{"compound": "rhombohedral AuSr2N", "space_group": "R3m, rhombohedral", "method": "HSE06 hybrid DFT", "computed band gap [eV]": 1.17}
{"compound": "orthorhombic InCoAs", "space_group": "Pmn21, orthorhombic", "method": "r2SCAN meta-GGA", "elastic constant (C11) [GPa]": 128, "elastic constant (C12) [GPa]": 82.6, "elastic constant (C13) [GPa]": 71.3, "elastic constant (C22) [GPa]": 102, "elastic constant (C23) [GPa]": 102, "elastic constant (C33) [GPa]": 145}
{"compound": "AgAuSn2Te4", "space_group": "P2/m", "method": "r2SCAN+rVV10", "states at Fermi level with spin-orbit coupling [per eV per atom]": 0.33}
{"compound": "orthorhombic Al4FeMg", "space_group": "Pmma, orthorhombic", "method": "r2SCAN + spin-orbit coupling", "magnetic anisotropy constant [MJ/m³]": 0.097, "magnetic anisotropy energy [meV per magnetic atom]": 0.058, "spin magnetisation [T]": 0.11}
{"compound": "tetragonal AgNi4La2Si3", "space_group": "P-4m2, tetragonal", "method": "r2SCAN meta-GGA", "mean Bader charge (La) [e]": 1.55, "mean Bader charge (Ni) [e]": -0.51, "mean Bader charge (Ag) [e]": -0.33, "mean Bader charge (Si) [e]": -0.24}
{"compound": "monoclinic AgBiO5As", "space_group": "C2/c, monoclinic", "method": "r2SCAN meta-GGA", "states at Fermi level with spin-orbit coupling [per eV per atom]": 0.17}
{"compound": "monoclinic C6H5Cl2NO", "space_group": "P21/c, monoclinic", "method": "r2SCAN+rVV10", "field gradient Vzz (O) [×10²¹ V/m²]": -14.4, "field gradient's asymmetry (O)": 0.26, "quadrupole coupling size (O) [MHz]": 8.93, "highest NQR line (O) [MHz]": 2.64, "field gradient Vzz (N) [×10²¹ V/m²]": 1.87, "field gradient's asymmetry (N)": 0.18}
{"compound": "orthorhombic PdRh4", "space_group": "Immm, orthorhombic", "method": "r2SCAN meta-GGA", "reflectance (450 nm) [%]": 77, "reflectance (550 nm) [%]": 81, "reflectance (633 nm) [%]": 83, "reflectance (650 nm) [%]": 83}